RPBE at r²SCAN's lattice predicts that Au on Si's site next to B on Si's site in diamond cubic Si (space group Fd-3m) (charge 0, Cs but nearly C3v symmetry) (remark: the ground state's spin is unsure; another spin is lower in r2SCAN) has a mean distance from B to 3 Si neighbours (for the defect's B, 64-site cell, one k-point) of 2.049 Å.

RPBE at r²SCAN's lattice predicts that the boron–chlorine complex (B_C–Cl_C) in 4H-silicon carbide (4H host, defect with charge +2 and Cs point-group symmetry) has a mean distance from B to 3 Si neighbours (for the defect's B) of 1.890 Å.